First-principles data

Crystal & System & Functional & Remark & Result \\
\hline
In-Ga-Zn oxide (amorphous, 1:1:2 metal atomic ratio) & O atom (bonded to 3 In and 1 Zn; to 3 In without the defect; 3.89 Å from the defect) at interstitial H (charge -1; as a hydroxyl; nearest metals Ga at 2.3 Å, Ga at 2.4 Å, In at 2.8 Å, In at 2.8 Å and Zn at 2.9 Å) & r2SCAN & such values missed their lab check; a learned potential made the glass; it may ionize in a larger cell; metals trap two of the electrons, and in HSE06 such forms are almost never as stable as charge +1; includes a lasting rearrangement of the glass; the sign means little, as η is near 1 & ¹⁷O C_Q -3.28 MHz; quadrupolar asymmetry 0.96 \\
aqueous reaction HOCl + H16OSi10 (SMILES O[Si]12[SiH2][SiH]3[SiH2][SiH]([SiH2][SiH]([SiH2]3)[SiH2]1)[SiH2]2) → HCl + H16O2Si10 (SMILES O[Si]12O[SiH2][SiH]3[SiH2][SiH]([SiH2][SiH]([SiH2]3)[SiH2]1)[SiH2]2) & un-ionized molecules at 1 M in pure water, without explicit solvation & DLPNO-CCSD(T)/CBS//B3LYP-D4 plus ωB97M-V/SMD solvation & checked against only a few measurements & ΔG$_{rxn}$ at 25 °C -414.2 kJ mol⁻¹ \\